Within rev-vdW-DF2, the cyclo[CCHCH(O)CHCHCH] surface species on rhodium (211) is found to have a net Bader charge on the adsorbate of -0.75 e, a work function change on adsorption (one adsorbate per 1.07 nm²) of -0.49 eV and a highest harmonic wavenumber of the adsorbate of 3056 cm-1.
HfCl4 adsorbed on non-crystalline Si3N4 with areal densities of 4.3 F and 4.3 NH per square nanometre (A = 1.16 nm² per cell) was studied in ωB97M-V//r²SCAN+rVV10 (remark: not checked against measurements; one patch of a glass that a learned potential made; the slab has a lower form), where its molecular adsorption energy (negative if bound) equals -1.08 eV.